Computed values

Sc4In2GaN7 (I4mm), +0.8% uniaxial strain along [001] by r2SCAN → mean transverse strain -0.223 %